* amorphous InGaZnO4 (a-InGaZnO4), hydroxyl's O at interstitial H (charge +1): r2SCAN with a full core hole (remark: such values missed their lab check; a learned potential made the glass; some sites aren't minima in HSE06; some sites include a lasting rearrangement of the glass) onset of the O K-edge absorption (where the cross-section reaches 0.25 Mb, with 1 eV broadening, calibrated to ZnO's measured peak, mean over 66 sites) 533.57 eV, onset of the O K-edge absorption (where the cross-section reaches 0.25 Mb, with 1 eV broadening, calibrated to ZnO's measured peak, lowest of 66 sites) 532.36 eV, onset of the O K-edge absorption (where the cross-section reaches 0.25 Mb, with 1 eV broadening, calibrated to ZnO's measured peak, highest of 66 sites) 534.45 eV, scatter (1σ) of the onset of the O K-edge absorption (over 66 sites) 0.40 eV
* amorphous Ga-Zn-O with Ga:Zn = 1:2, O atom (neighbours Ga at 1.84 Å (which has 4 O), Zn at 2.03 Å (5 O), Zn at 2.04 Å (5 O), Zn at 2.04 Å (4 O)), defect-free, quenched sample 1, 1 eV broadening, energy scale calibrated to ZnO's measured peak: r2SCAN with half a core hole (remark: such values missed their lab check; a learned potential made the glass) onset of the O K-edge absorption (where the cross-section reaches 0.25 Mb) 532.46 eV, centroid of the O K-edge absorption (over 528 to 548 eV) 539.14 eV, peak energy of the O K-edge absorption (1st of 2 peaks) 538.3 eV, peak energy of the O K-edge absorption (2nd of 2 peaks) 541.2 eV
* amorphous In-Ga-Zn oxide (In:Ga:Zn = 3:1:2), O atom (neighbours Ga at 1.95 Å (which has 5 O), Zn at 1.97 Å (4 O), In at 2.17 Å (6 O), In at 2.43 Å (6 O)), defect-free, quenched sample 2, 1 eV broadening, energy scale calibrated to ZnO's measured peak: r2SCAN with a full core hole (remark: such values missed their lab check; a learned potential made the glass) onset of the O K-edge absorption (where the cross-section reaches 0.25 Mb) 532.09 eV, centroid of the O K-edge absorption (over 528 to 548 eV) 538.27 eV, peak energy of the O K-edge absorption (1st of 5 peaks) 533.3 eV, peak energy of the O K-edge absorption (2nd of 5 peaks) 534.7 eV, peak energy of the O K-edge absorption (3rd of 5 peaks) 536.9 eV, peak energy of the O K-edge absorption (4th of 5 peaks) 539.9 eV
* amorphous In-Ga-O with In:Ga = 2:1, O atom (neighbours Ga at 1.88 Å (which has 4 O), In at 2.27 Å (5 O), In at 2.28 Å (6 O), In at 2.30 Å (6 O)), defect-free, quenched sample 5, 1 eV broadening, energy scale calibrated to ZnO's measured peak: LAK with a full core hole on r2SCAN geometries (remark: such values missed their lab check; a learned potential made the glass) onset of the O K-edge absorption (where the cross-section reaches 0.25 Mb) 532.18 eV, centroid of the O K-edge absorption (over 528 to 548 eV) 538.15 eV, peak energy of the O K-edge absorption (1st of 2 peaks) 533.8 eV, peak energy of the O K-edge absorption (2nd of 2 peaks) 538.2 eV
* amorphous In-Ga-O with In:Ga = 1:5, O atom (neighbours Ga at 1.86 Å (which has 4 O), Ga at 1.90 Å (4 O), Ga at 1.92 Å (4 O); 3.82 Å from the defect) at an O vacancy (charge +2; the missing O was bonded to 1 In and 2 Ga; nearest metals In at 1.9 Å, Ga at 2.0 Å, Ga at 2.6 Å, Ga at 2.7 Å and In at 3.3 Å), 1 eV broadening, energy scale calibrated to ZnO's measured peak: LAK with a full core hole on r2SCAN geometries (remark: such values missed their lab check; a learned potential made the glass; includes a lasting rearrangement of the glass) onset of the O K-edge absorption (where the cross-section reaches 0.25 Mb) 533.38 eV, centroid of the O K-edge absorption (over 528 to 548 eV) 538.63 eV, peak energy of the O K-edge absorption (1st of 2 peaks) 535.8 eV, peak energy of the O K-edge absorption (2nd of 2 peaks) 539.1 eV
* amorphous In-Ga-Zn oxide (In:Ga:Zn = 10:1:1), O atom (neighbours Ga at 1.87 Å (which has 4 O), Zn at 1.89 Å (4 O), In at 2.24 Å (5 O), In at 2.55 Å (5 O)), defect-free, quenched sample 7, 1 eV broadening, energy scale calibrated to ZnO's measured peak: LAK with a full core hole on r2SCAN geometries (remark: such values missed their lab check; a learned potential made the glass) onset of the O K-edge absorption (where the cross-section reaches 0.25 Mb) 531.91 eV, centroid of the O K-edge absorption (over 528 to 548 eV) 538.52 eV, peak energy of the O K-edge absorption (1st of 3 peaks) 533.8 eV, peak energy of the O K-edge absorption (2nd of 3 peaks) 537.8 eV, peak energy of the O K-edge absorption (3rd of 3 peaks) 544.4 eV
* amorphous 2:3:1 indium-gallium-zinc oxide, mean spectrum of 64 random O atoms, defect-free, 1 eV broadening, energy scale calibrated to ZnO's measured peak: r2SCAN with half a core hole (remark: such values missed their lab check; a learned potential made the glass) onset of the O K-edge absorption (where the cross-section reaches 0.25 Mb) 532.07 eV, centroid of the O K-edge absorption (over 528 to 548 eV) 538.91 eV, peak energy of the O K-edge absorption (the only peak) 537.5 eV
* amorphous Ga-Zn-O with Ga:Zn = 1:1, O atom (neighbours Ga at 1.80 Å (which has 4 O), Ga at 1.84 Å (4 O), Zn at 1.96 Å (4 O)), defect-free, quenched sample 5, 1 eV broadening, energy scale calibrated to ZnO's measured peak: r2SCAN with half a core hole (remark: such values missed their lab check; a learned potential made the glass) onset of the O K-edge absorption (where the cross-section reaches 0.25 Mb) 532.69 eV, centroid of the O K-edge absorption (over 528 to 548 eV) 539.44 eV, peak energy of the O K-edge absorption (1st of 2 peaks) 536.7 eV, peak energy of the O K-edge absorption (2nd of 2 peaks) 540.2 eV
* amorphous 3:2:1 indium-gallium-zinc oxide, O atom (neighbours Ga at 1.88 Å (which has 4 O), In at 2.09 Å (6 O), In at 2.28 Å (5 O)), defect-free, quenched sample 5, 1 eV broadening, energy scale calibrated to ZnO's measured peak: r2SCAN with half a core hole (remark: such values missed their lab check; a learned potential made the glass) onset of the O K-edge absorption (where the cross-section reaches 0.25 Mb) 531.49 eV, centroid of the O K-edge absorption (over 528 to 548 eV) 538.23 eV, peak energy of the O K-edge absorption (1st of 3 peaks) 534.2 eV, peak energy of the O K-edge absorption (2nd of 3 peaks) 537.8 eV, peak energy of the O K-edge absorption (3rd of 3 peaks) 544.2 eV
* amorphous In-Zn-O with In:Zn = 5:1, O atom (of a hydroxyl; neighbours Zn at 1.96 Å (which has 4 O), In at 2.21 Å (6 O), In at 2.39 Å (6 O); H at 1.009 Å; 1.01 Å from the defect) at interstitial H (charge +1; as a hydroxyl; nearest metals Zn at 2.4 Å, In at 2.6 Å, In at 2.7 Å, In at 2.8 Å and Zn at 2.8 Å), 1 eV broadening, energy scale calibrated to ZnO's measured peak: r2SCAN with half a core hole (remark: such values missed their lab check; a learned potential made the glass) onset of the O K-edge absorption (where the cross-section reaches 0.25 Mb) 533.24 eV, centroid of the O K-edge absorption (over 528 to 548 eV) 539.93 eV, peak energy of the O K-edge absorption (1st of 3 peaks) 535.0 eV, peak energy of the O K-edge absorption (2nd of 3 peaks) 540.5 eV, peak energy of the O K-edge absorption (3rd of 3 peaks) 542.4 eV
* amorphous In-Zn-O with In:Zn = 2:1, O atom (of a hydroxyl; neighbours In at 2.08 Å (which has 5 O), In at 2.10 Å (5 O); H at 0.997 Å; 1.0 Å from the defect) at interstitial H (charge +1; as a hydroxyl; nearest metals Zn at 2.5 Å, In at 2.6 Å, In at 2.7 Å, In at 3.1 Å and Zn at 3.1 Å), 1 eV broadening, energy scale calibrated to ZnO's measured peak: LAK with a full core hole on r2SCAN geometries (remark: such values missed their lab check; a learned potential made the glass; includes a lasting rearrangement of the glass) onset of the O K-edge absorption (where the cross-section reaches 0.25 Mb) 532.43 eV, centroid of the O K-edge absorption (over 528 to 548 eV) 539.60 eV, peak energy of the O K-edge absorption (1st of 2 peaks) 533.7 eV, peak energy of the O K-edge absorption (2nd of 2 peaks) 540.3 eV
* amorphous 1:4:1 indium-gallium-zinc oxide, O atom (neighbours Ga at 1.81 Å (which has 5 O), Ga at 1.91 Å (5 O), Zn at 1.94 Å (5 O)), defect-free, quenched sample 4, 1 eV broadening, energy scale calibrated to ZnO's measured peak: r2SCAN with half a core hole (remark: such values missed their lab check; a learned potential made the glass) onset of the O K-edge absorption (where the cross-section reaches 0.25 Mb) 532.75 eV, centroid of the O K-edge absorption (over 528 to 548 eV) 539.12 eV, peak energy of the O K-edge absorption (1st of 3 peaks) 534.1 eV, peak energy of the O K-edge absorption (2nd of 3 peaks) 538.0 eV, peak energy of the O K-edge absorption (3rd of 3 peaks) 541.2 eV
* amorphous In-Zn-O with In:Zn = 1:5, O atom (neighbours Zn at 1.97 Å (which has 5 O), Zn at 2.02 Å (4 O), Zn at 2.05 Å (4 O), Zn at 2.15 Å (5 O)), defect-free, quenched sample 3, 1 eV broadening, energy scale calibrated to ZnO's measured peak: r2SCAN with a full core hole (remark: such values missed their lab check; a learned potential made the glass) onset of the O K-edge absorption (where the cross-section reaches 0.25 Mb) 531.49 eV, centroid of the O K-edge absorption (over 528 to 548 eV) 538.68 eV, peak energy of the O K-edge absorption (1st of 3 peaks) 533.2 eV, peak energy of the O K-edge absorption (2nd of 3 peaks) 536.8 eV, peak energy of the O K-edge absorption (3rd of 3 peaks) 541.4 eV
* amorphous In-Ga-O with In:Ga = 1:2, O atom (neighbours Ga at 1.87 Å (which has 4 O), Ga at 1.95 Å (6 O), In at 2.14 Å (5 O)), defect-free, quenched sample 7, 1 eV broadening, energy scale calibrated to ZnO's measured peak: LAK with a full core hole on r2SCAN geometries (remark: such values missed their lab check; a learned potential made the glass) onset of the O K-edge absorption (where the cross-section reaches 0.25 Mb) 532.04 eV, centroid of the O K-edge absorption (over 528 to 548 eV) 538.68 eV, peak energy of the O K-edge absorption (1st of 3 peaks) 534.2 eV, peak energy of the O K-edge absorption (2nd of 3 peaks) 537.9 eV, peak energy of the O K-edge absorption (3rd of 3 peaks) 543.0 eV